Simulation summary

## Al₄La₃ in Immm, no. 71
r2SCAN meta-GGA results
theoretical density: 4.41 g/cm³
E_compound − E_competing phases: 49 meV atom⁻¹
cohesive energy: 4.19 eV/atom
N(E_F): 0.61 per eV per atom

## ZrH in Fd3̄m, no. 227
r2SCAN meta-GGA results
net magnetic moment μ: 0.00 μB/atom

## Mn3AlC in Pm-3m, no spin
r2SCAN meta-GGA results
volume: 10.5 Å³/atom

## InMnLiS₃ in R3m, no. 160
r2SCAN, by a search for non-collinear orders results
total magnetization from a noncollinear calculation: 0.00 μB per formula unit

## Cu₂SrAs₂ in I4/mmm, no. 139
r2SCAN meta-GGA results
bulk modulus: 76 GPa

## Rb₇Cs₂Br₉ in Amm2, no. 38
r2SCAN meta-GGA results
theoretical density: 3.06 g/cm³
E_compound − E_competing phases: 54 meV atom⁻¹
cohesive energy: 2.98 eV/atom

## NaC₄ in Cmcm, no. 63, no spin
r2SCAN+rVV10 results
theoretical density: 2.27 g/cm³
cohesive energy: 6.32 eV/atom
N(E_F): 0.231 per eV per atom

## Mn₃BaO₄ in I4̄2m, no. 121, element: Mn
PBEsol+U+V (U and V by linear response) results
maximum local magnetic moment (PBEsol+U+V): 4.07 Bohr magnetons

## Cs₃Fe₄P₄O₁₆ in P4̄, no. 81
r2SCAN meta-GGA results
volume: 18.3 Å³/atom

## Cs₃Rb₂S₅C₅N₅ in P1, no. 1
r2SCAN meta-GGA results
volume: 26.3 Å³/atom

## TaCsCl₆ in F4̄3m, no. 216
rev-vdW-DF2 results
theoretical density: 3.34 g/cm³
E_compound − E_competing phases: 30 meV atom⁻¹

## VNb₂S₄ in Cc, no. 9
r2SCAN+rVV10 results
net magnetic moment μ: 0.00 μB/atom